Simulation summary

crystal; space group; theory; remark; formation energy [eV/atom]
W3PN2; P-62c; vdW-DF2; doubtful: it includes the strain energy of another functional's geometry; 0.10